First-principles data

Formula, Space group, Theory, Enthalpy of mixing ΔH_mix from the Pc end members Zn₂GeSiN₄ and Zn₂SnSiN₄ [meV atom⁻¹]
Zn₄SnGeSi₂N₈, P1, PBE+D3, 1.124